When WTi3N4 (P3m1) is calculated with DFT-PBEsol, the density is 6.756 g cm⁻³, the avg. NN distance rNN is 1.933 Å, the cell parameter a is 3.138 Å, the length of lattice vector c is 11.05 Å and the average distance from the Ti site to its 4 nearest neighbors is 1.947 Å.
We ran DFT-r2SCAN on LaPtGa₃ (I4mm) and found that its density is 8.996 g cm⁻³, its avg. NN distance rNN is 2.636 Å, its cell parameter a is 4.363 Å, its length of lattice vector c is 10.53 Å and its average distance from the La site to its 16 nearest neighbors is 3.375 Å.